isolated Pb atom on defective free-standing ML 1T-TiS2 (one V_S, upper S sublayer), adsorption site on approach from below
functional: r2SCAN+rVV10
Bader charge on the Pb atom: 1.06 e
shortest Pb–S interatomic distance: 2.66 Å
shortest Pb–Ti interatomic distance: 3.25 Å

one Pb atom on free-standing monolayer 1H-MoSe2 with O in place of one Se of the upper face, where it lands from above
functional: r2SCAN+rVV10
Bader charge on the Pb atom: 0.54 e
Hirshfeld moment on Pb: 1.03 μB
total magnetic moment: 2 μB
shortest Pb–O interatomic distance: 2.34 Å